Calculated properties

formula & case & theory & remark & saddle-point energy relative to the isolated reactants [eV] & activation barrier from the adsorbed state [eV] & adsorbed-product state energy with respect to the isolated reactants [eV] & overall reaction energy, separated reactants to separated products [eV] \\
\hline
OH-terminated amorphous SiO$_{2}$ (4.1 OH nm⁻²) & reaction O-H* + MoO2Cl2 → O-MoO2Cl* + HCl at a full inhibitor layer of bis(dimethylamino)dimethylsilane (bound by SiMe2(NMe2)2 + H* → SiC4H12N* + C2H7N; 2.1 per nm²), supercell area of 1.45 nm² & optB88-vdW//r²SCAN+rVV10 & not checked against measurements; one patch of a glass that a learned potential made; the slab has a lower form & -0.02 & 0.86 & -0.27 & 0.01 \\